DFT results

* a free-standing (001) film of 6 cation layers cut from polar orthorhombic (Pca21) ZrO2, polar axis c, with 4 H2O taken up on each face per 27 Å² cell, faces named by its polarization as cut: r²SCAN+rVV10 (remark: not checked against measurements; the film left that phase as it relaxed, and what it became depends on the search) mean bond distance from O to its 3 nearest-neighbor cations at the surface the polarization points away from 2.09 angstrom, average net Bader charge of O with 3 cation neighbors at the P− surface -1.30 e, d_avg(OH–cation) for 2-fold coordination at the negative polar surface 2.19 angstrom, mean net charge from Bader analysis of OH with 2 cation neighbours on the polarisation's negative face -0.70 e, mean Bader charge of H2O bound to no cations (at the polarization's negative face) -0.01 e
* slab model of the orthorhombic Pca21 Hf0.5Zr0.5O2 (100) surface (free-standing, 6 cation layers), polar axis c, Hf and Zr in alternate planes, with 1 × (O replaced by 2 Cl) on each face per 26 Å² cell: r²SCAN+rVV10 (remark: not checked against measurements) average M–O_3c bond length on the positive polar face 2.09 angstrom, average q_Bader of O bound to 3 cations (P+ face) -1.32 e
* a free-standing (100) film of 6 cation layers cut from tetragonal (P42/nmc) HfO2, indexed on a 3.6 × 3.6 × 5.2 Å cell, bare: r²SCAN+rVV10 (remark: not checked against measurements; the film left that phase as it relaxed, and what it became depends on the search) average bond length d_avg of surface O coordinated to 3 metal atoms 2.14 angstrom, average Bader charge of surface O_3c -1.31 e